crystal	space group	system	method	remark	result
atomic Br adsorbed on Si-terminated hexagonal MoSi2(10-11)	-	-	rev-vdW-DF2	this method missed its lab check; the surface itself rearranges	energy of adsorption (negative = exothermic) -3.13 eV; energy of formation from HBr(g) and H₂(g) -1.45 eV
gaseous AuH	-	name: gold monohydride	ωB97M-V//ωB97X-D3(BJ)	not checked against measurements	vertical ionisation energy (VIE) 9.93 eV; adiabatic ionization potential 9.93 eV; EA_vert 0.60 eV; adiabatic EA 0.67 eV; VDE (anion) 0.73 eV
Ti	P63/mmc	Se on Ti's site at the I2 stacking fault on (0001)	r²SCAN	this method missed its lab check; the reference site may not be converged; this method probably overstates the magnetism	change in fault energy per 1% of sites, estimated for a dilute random solid solution -37.2 mJ/m²
wurtzite AlN with B on 12.5% of the cation sites	-	stress-free, one quasi-random Al42B6N48 cell	r2SCAN+rVV10	-	mass density ρ 3.317 g/cm3; effective IR-active phonon frequency for E ⊥ c 663 cm^-1; effective polar phonon frequency along c 618 cm^-1
hydroxylated (0001) surface of hexagonal La₂O₃ with 10.0 OH groups per nm²	-	inhibitor layer of butanethiol (bound by BuSH + OH* → C4H9S* + H2O), 1.20 nm² cell	r2SCAN+rVV10	this method missed its lab check on layers' densities and losses; the slab has a lower form	saturation density of molecules, until sites are exhausted or further molecules bind over 1.0 eV more weakly than the first 5.8 molecules per nm²
α-quartz SiO₂	P3₂21	C in an interstitial position (Cᵢ), net spin 0 μB at charge +2 and 1 μB at charge +1	DD-r2SCAN	the same atoms are lower as another defect; one charge is never the lowest (negative U); the carrier changes its orbital on the way; one vibration describes it poorly; such barriers missed their lab check, and real ones can be far lower	height of the crossing point above the initial-state minimum in the configuration coordinate diagram, hole capture at q = +1 0.00 eV; Marcus-theory energy barrier to hole capture, initial charge +1 0.09 eV
dissociation of adsorbed CHC into C2* and H* on Si-terminated NiSi₂(111)	-	-	optB88-vdW//rev-vdW-DF2	the same calculation in rev-vdW-DF2 missed its lab check	intrinsic activation energy of the surface step, from the adsorbed reactant 1.32 eV
α-Al₂O₃	-	C–H complex (C(Al)–Hᵢ), charge +2	r²SCAN	such values missed their lab check	O 1s BE(defective) − BE(pristine), initial state only, single atom, higher-valued of 2 kinds of site at 3.1 Å from the defect centre 0.77 eV; O 1s XPS binding energy shift from the pristine host (initial-state approximation, one atom 3.2 Å away from the defect center) 0.26 eV; O 1s XPS binding energy shift from the pristine host (initial-state approximation, one atom 4.1 Å away from the defect center) 0.89 eV; initial-state EB(defective) − EB(pristine) for O 1s, averaged over 2 atoms 4.2 Å from the defect center 0.84 eV; O 1s XPS binding energy shift from the pristine host (initial-state approximation, one atom 5.0 Å away from the defect center) 2.19 eV; O 1s XPS binding energy shift from the pristine host (initial-state approximation, one atom 6.0 Å away from the defect center) 1.08 eV
amorphous HfO2 on amorphous Al2O3	-	mean line of the regular Al atoms inside the amorphous Al2O3 in a stack	r2SCAN ΔSCF on HSE06 geometries	one small model of the interface	Al 2p BE vs. amorphous HfO₂ VBM (calibrated to one measured line) 72.66 eV
monoclinic P21/c ZrO₂ co-doped with Ga (6.25%) and Ta (6.25%) on the cation sublattice	-	stress-free, one quasi-random Zr28Ga2Ta2O64 cell	HSE06	not checked against measurements	calculated energy gap (counting any defect levels) 5.20 eV
CoSi2	Fm-3m	free-standing 1.04 nm diameter [100] nanowire, 36 atoms per repeat, as Co12Si24	r²SCAN	magnetic here, unlike the bulk, perhaps spuriously	Fermi-level DOS per atom 0.214 states/(eV atom)
gaseous aluminium monochloride (AlCl)	-	Cl atom (bonded to Al), isolated molecule	HSE06 ΔSCF on r2SCAN+rVV10 geometries	its lab check passed, but lacked some of these elements	binding energy Eb of the chlorine 2p3/2 level with respect to the vacuum level on a scale anchored to one measured peak 205.36 eV; ΔBE(Cl 2p3/2) vs. Cl bonded to H in HCl(g) -2.03 eV